First-principles data

WZ aluminum arsenide, (10-10) facet, 3.4-Å-thick slab by LDA => electron affinity 3.4 eV [measured: AlAs (zincblende, F-43m): electron affinity 3.5 eV (298 K)]
MgCdZnTe3 (space group P63mc), (10-10) surface, 11.6 Å film by LDA => electron affinity 4.1 eV
SnSSe (space group P63mc), sheet, 3 layers by PBE+D3(BJ) (remark: doubtful) => electron affinity 6.0 eV
Al2AsBi (space group R3m), (11-20) facet, 8.4-Å-thick slab by HSE06 => electron affinity 3.8 eV
KScO2 (space group R-3m), (11-20) surface, 6.4 Å film by HSE06 => electron affinity 1.1 eV
Ge3Si6C (space group Cm), (010) facet, 3.8-Å-thick slab by PBEsol => electron affinity 4.4 eV
silicon-I, (001) facet, H-capped slab of thickness 8.2 Å by HSE06@PBE => electron affinity 3.4 eV
baddeleyite (zirconium oxide), (010) facet, 5.2-Å-thick slab by LDA => electron affinity 1.9 eV [measured: ZrO2 (phase not stated): electron affinity 2.07 eV]
SrZn2N2 (space group P-3m1), (11-20) surface, 7.1 Å film by r2SCAN => electron affinity 2.8 eV
Ag2InGaSe4 (space group I-4), (100) facet, 6.0-Å-thick slab by r2SCAN => electron affinity 4.8 eV
trisodium vanadate (space group I-42m), (100) facet, 5.0-Å-thick slab by PBE => electron affinity 1.9 eV
MgZnNF (space group P-6m2), (11-20) surface, 3.5 Å film by PBEsol => electron affinity 2.8 eV
ReAg2Cl6 (space group R-3), freestanding sheet, 1L nanosheet by LDA => electron affinity 6.0 eV
rhombohedral germanium monotelluride, (11-20) facet, 10.6-Å-thick slab by LDA => electron affinity 4.4 eV [measured: GeTe (R3m): electron affinity 4.2 eV (2e+20 carriers per cm³, from Al-Al2O3-GeTe junction, tunnelling)]
HfSnS4 (space group Imma), (110) facet, 7.7-Å-thick slab by PBE0@PBE => electron affinity 4.7 eV
silver(I) carbonate (space group P21/m), (001) facet, 14.8-Å-thick slab by PBE => electron affinity 5.4 eV
HfZrSeS5, sheet by SCAN (remark: doubtful) => electron affinity 4.7 eV
zincblende Si0.5Ge0.5 (space group F-43m), (110) facet, H-capped slab of thickness 17.6 Å by HSE06@PBE => electron affinity 3.3 eV
lead dibromide (space group P42/mnm), (100) facet, 7.0-Å-thick slab by PBEsol => electron affinity 3.6 eV
ScGaN2 (space group Pmc21), (010) surface, 5.9 Å film by PBE => electron affinity 2.2 eV
3R-molybdenum(IV) sulfide (space group R3m), freestanding sheet, number of layers: 3 by PBE+D3(BJ) (remark: doubtful) => electron affinity 4.2 eV [measured: MoS2 (P63/mmc): electron affinity 4 eV]
SnPtS4 (space group P2/m), freestanding sheet, 1L nanosheet by PBEsol => electron affinity 4.9 eV
GaAlSb2 (space group R3m), (11-20) surface, 4.4 Å film by LDA => electron affinity 4.1 eV
cubic double perovskite barium yttrium tantalate, (110) facet, 6.0-Å-thick slab by HSE06@PBE => electron affinity 2.5 eV
ordered In0.5Al0.5P (space group Pmc21), (010) facet, 13.8-Å-thick slab by rVV10 => electron affinity 4.1 eV
GeSi2N4 (space group P21/m), (010) facet, 7.4-Å-thick slab by PBE => electron affinity 4.8 eV
4H-SnS2 (space group P63mc), sheet, 1 layer by LDA => electron affinity 5.5 eV [measured: SnS2 (P-3m1): electron affinity 4.2 eV]
Ga3As2Sb (space group I-4m2), (100) facet, 4.1-Å-thick slab by r2SCAN+D3(BJ) => electron affinity 3.8 eV
chalcopyrite-type zinc tin antimonide, (110) facet, 4.4-Å-thick slab by PBEsol => electron affinity 4.3 eV
ScLuO3, (001)-oriented slab, roughly 12 angstroms thick, using the ordered phase's crystallographic axes, outermost oxygen atoms replaced by selenium by rVV10 => electron affinity 4.5 eV
layered hexagonal aluminum nitride (space group P63/mmc), (10-10) facet, 14.3-Å-thick slab by PBE => electron affinity 2.8 eV [measured: AlN (P63mc): electron affinity 1.9 eV]
3C-silicon carbide, (110) facet, H-capped slab of thickness 4.6 Å by HSE06 => electron affinity 2.2 eV